Computed values

Cs4Au2PAs [Amm2] by PET-OMat-S+D3(BJ) (machine-learned potential) -> wavenumber of the lowest-lying optical phonon at the Brillouin zone centre (negative if imaginary) 30.46 1/cm
TiPtSi [P-62m] by PET-OMat-S (machine-learned potential) -> wavenumber of the lowest-lying optical phonon at the Brillouin zone centre (negative if imaginary) 67.93 1/cm
36H-SiC [P3m1] by DFT (PBEsol) -> wavenumber of the lowest-lying optical phonon at the Brillouin zone centre (negative if imaginary) 25.80 1/cm, average ε∞ 7.180, n_avg (long-wavelength limit, mean over directions) 2.680, birefringence Δn (ne − no) 0.047 [measured: SiC (3C, F-43m): electronic permittivity 6.38 (298 K); SiC (hexagonal (synthetic moissanite), P63mc): size of the birefringence 0.043 (single crystal, at 589 nm); SiC (wurtzite, P63mc): refractive index 2.648 (at 589.5 nm)]
CoRh3P4S4 [R3] by PET-OMat-S (machine-learned potential) -> wavenumber of the lowest-lying optical phonon at the Brillouin zone centre (negative if imaginary) 163.9 1/cm
CBr3F [Pnma], at 1.5 GPa by PET-OMAD-S+D3(BJ) (machine-learned potential) -> wavenumber of the lowest-lying optical phonon at the Brillouin zone centre (negative if imaginary) 25.88 1/cm
CrCo7 [P-6m2] by r2SCAN meta-GGA (remark: doubtful) -> wavenumber of the lowest-lying optical phonon at the Brillouin zone centre (negative if imaginary) 131.6 1/cm
ZnCdSbN3 [Cm] by SevenNet-0+D3(BJ) (machine-learned potential) -> wavenumber of the lowest-lying optical phonon at the Brillouin zone centre (negative if imaginary) 54.71 1/cm
Ca4Ni4Ga [C2/m] by DFT (PBEsol) -> wavenumber of the lowest-lying optical phonon at the Brillouin zone centre (negative if imaginary) 87.85 1/cm
CoPt2Pd2 [I4/mmm] by SevenNet-l3i5 (machine-learned potential) -> wavenumber of the lowest-lying optical phonon at the Brillouin zone centre (negative if imaginary) 71.04 1/cm
CO2 [P4_2/mnm], at 4 GPa by DFT-LDA -> wavenumber of the lowest-lying optical phonon at the Brillouin zone centre (negative if imaginary) 158.9 1/cm
CuAgGeS3 [Cm] by SevenNet-l3i5 (machine-learned potential) -> wavenumber of the lowest-lying optical phonon at the Brillouin zone centre (negative if imaginary) 45.95 1/cm
Nb2V2C3 [C2/m] by HSE06 hybrid DFT -> wavenumber of the lowest-lying optical phonon at the Brillouin zone centre (negative if imaginary) 192.8 1/cm
Sc2ZnSnN4 [Pm] by PET-OMAD-S (machine-learned potential) -> wavenumber of the lowest-lying optical phonon at the Brillouin zone centre (negative if imaginary) 100.2 1/cm
CaBi2S4 [R-3m] by PET-MAD-S 1.6+D3(BJ) (machine-learned potential) -> wavenumber of the lowest-lying optical phonon at the Brillouin zone centre (negative if imaginary) 32.96 1/cm
TiNb2AlC2 [P6_3/mmc] by PET-OMAD-S (machine-learned potential) -> wavenumber of the lowest-lying optical phonon at the Brillouin zone centre (negative if imaginary) 68.23 1/cm
HfSnSe4 [P-3m1], +1% biaxial strain in the (0001) plane by r²SCAN+D3(BJ) -> wavenumber of the lowest-lying optical phonon at the Brillouin zone centre (negative if imaginary) 20.59 1/cm
PbZnTe2 [R3m], +1% biaxial strain in the (0001) plane by DFT-LDA -> wavenumber of the lowest-lying optical phonon at the Brillouin zone centre (negative if imaginary) 25.92 1/cm
MoTi4N5 [I4/mmm] by SevenNet-0 (machine-learned potential) -> wavenumber of the lowest-lying optical phonon at the Brillouin zone centre (negative if imaginary) 52.80 1/cm
Mg2Hg2SSe3 [R3m] by PET-MAD-S 1.6 (machine-learned potential) -> wavenumber of the lowest-lying optical phonon at the Brillouin zone centre (negative if imaginary) 21.40 1/cm
Sc4Sb2Se9 [Cm] by PET-OMAD-S+D3(BJ) (machine-learned potential) -> wavenumber of the lowest-lying optical phonon at the Brillouin zone centre (negative if imaginary) 58.72 1/cm
C18H10Br2N2O4 [P2_1/c] by r²SCAN+D3(BJ) (remark: doubtful: the cell's symmetry or starting geometry may have kept it from a lower structure) -> wavenumber of the lowest-lying optical phonon at the Brillouin zone centre (negative if imaginary) 28.84 1/cm
Ga4PAsSb2 [I-42m] by PET-OMat-S (machine-learned potential) -> wavenumber of the lowest-lying optical phonon at the Brillouin zone centre (negative if imaginary) 51.98 1/cm
MgZnLa2In2 [Immm] by PET-MAD-S 1.6 (machine-learned potential) -> wavenumber of the lowest-lying optical phonon at the Brillouin zone centre (negative if imaginary) -26.30 1/cm
V7Ir [Im-3m] by PET-OMAD-S (machine-learned potential) -> wavenumber of the lowest-lying optical phonon at the Brillouin zone centre (negative if imaginary) 175.4 1/cm
Mn4NiAl5 [P4/mmm] by PET-OMat-S (machine-learned potential) -> wavenumber of the lowest-lying optical phonon at the Brillouin zone centre (negative if imaginary) 88.30 1/cm
LiNbIrTl [F-43m] by vdW-DF-C09 -> wavenumber of the lowest-lying optical phonon at the Brillouin zone centre (negative if imaginary) 153.9 1/cm
Pb4CdS5 [Immm] by PET-OMat-S (machine-learned potential) -> wavenumber of the lowest-lying optical phonon at the Brillouin zone centre (negative if imaginary) -55.75 1/cm
V10Cr [C2/m] by DFT (PBEsol) -> wavenumber of the lowest-lying optical phonon at the Brillouin zone centre (negative if imaginary) 143.9 1/cm
BaPtTeS6 [P312] by DFT (PBEsol) -> wavenumber of the lowest-lying optical phonon at the Brillouin zone centre (negative if imaginary) 57.08 1/cm
Fe3Co3Pt2 [Fmmm] by DFT (PBEsol) -> wavenumber of the lowest-lying optical phonon at the Brillouin zone centre (negative if imaginary) 76.02 1/cm
Mn2Ir [C2/m] by PET-OMat-S (machine-learned potential) -> wavenumber of the lowest-lying optical phonon at the Brillouin zone centre (negative if imaginary) 106.1 1/cm
TiScO3 [Pm-3m] by DFT (PBEsol) -> wavenumber of the lowest-lying optical phonon at the Brillouin zone centre (negative if imaginary) -201.5 1/cm